According to HSE06 hybrid DFT, Sc on Ga's site next to a vacancy of N in wurtzite GaN in P63mc (in its lowest form at each charge) (remark: the spin is unsure; not checked against measurements) has a lowest principal value of the elastic dipole (positive if it expands the crystal) (charge -1, Fermi level at the valence band top) of 0.0 eV, a middle principal value of the elastic dipole (positive if it expands the crystal) (charge -1, Fermi level at the valence band top) of 5.3 eV and a highest principal value of the elastic dipole (positive if it expands the crystal) (charge -1, Fermi level at the valence band top) of 7.7 eV.
According to r2SCAN meta-GGA, the Si_Ga–Ca_Ga center in β-gallia in C2/m (energetically preferred configuration in each charge state) (remark: not checked against measurements) has a lowest principal value of the elastic dipole (positive if it expands the crystal) (charge 0) of 4.7 eV, a middle principal value of the elastic dipole (positive if it expands the crystal) (charge 0) of 8.7 eV and a highest principal value of the elastic dipole (positive if it expands the crystal) (charge 0) of 11.5 eV.
At the r2SCAN meta-GGA level, Sb on Ge's site next to a vacancy of O in rutile GeO2 in P42/mnm (in its lowest form at each charge) (remark: not checked against measurements) shows a lowest principal value of the elastic dipole (positive if it expands the crystal) (charge +1, Fermi level at the valence band top) of 4.0 eV, a middle principal value of the elastic dipole (positive if it expands the crystal) (charge +1, Fermi level at the valence band top) of 11.1 eV and a highest principal value of the elastic dipole (positive if it expands the crystal) (charge +1, Fermi level at the valence band top) of 16.8 eV.
According to DD-r2SCAN, the S_N–C_N center in aluminum nitride (energetically preferred configuration in each charge state) (remark: not checked against measurements) has a lowest principal value of the elastic dipole (positive if it expands the crystal) (charge 0) of 19.7 eV, a middle principal value of the elastic dipole (positive if it expands the crystal) (charge 0) of 23.2 eV and a highest principal value of the elastic dipole (positive if it expands the crystal) (charge 0) of 23.2 eV.
According to r2SCAN meta-GGA, the Vac_O–F_O center in C-type yttrium(III) oxide (in the lowest-lying minimum on its diffusion path) (remark: the pair may not be bound; a rival form or path lies close; not checked against measurements) has a lowest principal value of the elastic dipole (positive if it expands the crystal) (charge +3, Fermi level at the valence band top) of 1.8 eV, a middle principal value of the elastic dipole (positive if it expands the crystal) (charge +3, Fermi level at the valence band top) of 5.5 eV and a highest principal value of the elastic dipole (positive if it expands the crystal) (charge +3, Fermi level at the valence band top) of 7.0 eV.
According to HSE06 hybrid DFT, C on O's site next to a vacancy of O in HfSiO4 in I41/amd (in the lowest form on its migration path) (remark: a rival form or path lies close; not checked against measurements) has a lowest principal value of the elastic dipole (positive if it expands the crystal) (charge -2, Fermi level at the valence band top) of 5.9 eV, a middle principal value of the elastic dipole (positive if it expands the crystal) (charge -2, Fermi level at the valence band top) of 7.9 eV and a highest principal value of the elastic dipole (positive if it expands the crystal) (charge -2, Fermi level at the valence band top) of 9.4 eV.
According to DFT (PBEsol), S_i in zinc(II) oxide (in the lowest-lying minimum on its diffusion path) (remark: a rival form or path lies close; not checked against measurements) has a lowest principal value of the elastic dipole (positive if it expands the crystal) (charge +2, Fermi level at the valence band top) of 22.0 eV, a middle principal value of the elastic dipole (positive if it expands the crystal) (charge +2, Fermi level at the valence band top) of 25.2 eV and a highest principal value of the elastic dipole (positive if it expands the crystal) (charge +2, Fermi level at the valence band top) of 29.5 eV.
According to r2SCAN meta-GGA, the O_i–S_Ge center in germanium (energetically preferred configuration in each charge state) has a lowest principal value of the elastic dipole (positive if it expands the crystal) (charge +2, Fermi level at the valence band top) of 3.3 eV, a middle principal value of the elastic dipole (positive if it expands the crystal) (charge +2, Fermi level at the valence band top) of 5.0 eV and a highest principal value of the elastic dipole (positive if it expands the crystal) (charge +2, Fermi level at the valence band top) of 14.8 eV.